crystal; space group; theory; remark; enthalpy of mixing ΔH_mix from the Fmm2 end members Cs2SnCl3I3 and Cs2SnBr3I3 [meV atom⁻¹]
Cs2SnBrCl2I3; Cm, No. 8; HSE06 hybrid DFT; doubtful: it includes the strain energy of another functional's geometry; 0.251